Computed values

crystal & method & result \\
\hline
gaseous [Mg(tBu)2]2 & PBE0-D3(BJ) & shortest Mg-C distance, centre to ligand 2.123 Å; maximum Mg-C distance between the central atom and its ligands 2.287 Å; IAO atomic charge at the Mg center 1.44 e; QTAIM atomic charge q(Mg) at the central atom 1.62 e; r(M···M) between the two central atoms 2.621 Å \\
gaseous MgCp2(PMe3) & PBE0-D3(BJ) & shortest Mg-C distance, centre to ligand 2.368 Å; maximum Mg-C distance between the central atom and its ligands 2.495 Å; Mg-L bond length (L bound through P) 2.651 Å; IAO atomic charge at the Mg center 1.69 e; QTAIM atomic charge q(Mg) at the central atom 1.71 e \\